Calculated properties

## MgZn7O8 in C2/m, Cd substituting for Zn (site 1 of 4), 1 in 21
HSE06 results
substitution energy E_sub: 1.3 eV

## YTaAl in P4/nmm, (100) surface, 6.1 Å film
r2SCAN results
computed E_gap: 0.0 eV

## Be2GeSiAs4 in I-4
r2SCAN results
atomic volume: 19 Å3/atom

## GeCu2O4 in C2/c, Cr_Ge defect, 1 out of 4
LDA results
computed E_LUMO − E_HOMO: 0.024 eV